DFT results

Q: What does r²SCAN with HSE06 band edges give for the Cr interstitial (Cr<sub>i</sub>) in silicon (growth conditions most conducive to defect formation)?
A: The formation energy with the Fermi level at midgap is 2.37 eV.

Task: estimate the DFT (r2SCAN) result for the (001) surface of BaLa2O4 in Pnma (ending in O over O and Ba, from the bulk band edges).
Answer: electron affinity χ 1.2 eV

Task: estimate the r²SCAN with HSE06 band edges result for the H interstitial (H<sub>i</sub>) in silver beryllium tin sulfide (Ag<sub>2</sub>BeSnS<sub>4</sub>) in I-4.
Answer: unpaired electron count at charge +1 0.00, unpaired electron count at charge 0 1 and unpaired electron count at charge -1 0.00

Task: estimate the hybrid DFT (HSE06) result for the Hf-H pair (Hf<sub>Ge</sub>–H<sub>i</sub>) in quartz-type germanium dioxide (remark: the host may rearrange around Hf_Ge–H_i(-1); the host may rearrange around H_i(-1)).
Answer: association energy (positive means attraction) for n-type limit, E<sub>F</sub> = E<sub>c</sub> 0.60 eV

Task: estimate the hybrid DFT (HSE06) result for the (010) facet of Zn2CsHP2O8 in Cmce (top layer a half-occupied layer of CsH, then O, from the bulk band edges).
Answer: electron affinity χ 0.7 eV

Q: What does r²SCAN+U give for the (01-12) surface of delafossite CuFeO2 in R-3m (ending in O over CuFe)?
A: The azimuthally averaged tensile surface stress is 0.9 N/m.

Task: estimate the r²SCAN+rVV10 result for BaSrZnGa in R3m.
Answer: μ_0M_s 0.067 T and DOS spin polarization at E<sub>F</sub> -31 %

Q: What does DFT (r2SCAN) give for the (0001) surface of HfZrN in P3m1 (ending in Hf over N and, on the other side, ending in Zr over N)?
A: The mean surface energy γ is 2.12 J m⁻² and the average tensile surface stress (τ<sub>11</sub> + τ<sub>22</sub>)/2 is 1.5 N/m.

Task: estimate the r²SCAN with HSE06 band edges result for a substitutional As impurity at the Al site (As<sub>Al</sub>) in Al<sub>7</sub>BN<sub>8</sub> in Cm (Wyckoff site 4b, x = 0.34, y = 0.24, z = 0.17, growth conditions minimizing the defect formation energy) (remark: further charges may be stable).
Answer: E<sub>form</sub> at the VBM (q = +2) -2.54 eV, E<sub>form</sub> at the VBM (q = +1) 0.88 eV, E<sub>form</sub> at the VBM (q = 0) 3.78 eV, E<sub>form</sub> at the VBM (q = -1) 8.22 eV and E<sub>form</sub> at the VBM (q = -2) 12.43 eV

Task: estimate the r²SCAN with HSE06 band edges result for an O self-interstitial (O<sub>i</sub>) in parawollastonite (calcium metasilicate).
Answer: unpaired electron count at charge +2 0.00, unpaired electron count at charge +1 1, unpaired electron count at charge 0 0.00, unpaired electron count at charge -1 1 and unpaired electron count at charge -2 0.00

Q: What does r²SCAN with HSE06 band edges give for O vacancy in NaLaMgTeO6 in P21/m (site 2e at 0.81 0.25 0.99) (remark: further charges may be stable; By its imaginary polar vibration the perfect crystal would distort at 0 K, and these numbers are for the undistorted form)?
A: The emission bandwidth at 300 K for hole capture by a center of charge 0 is 0.72 eV.

Task: estimate the DFT (r2SCAN) result for intermetallic NiPd<sub>3</sub> (100) in P4/mmm (half a plane of Pd termination above NiPd).
Answer: azimuthally averaged tensile surface stress 1.1 N/m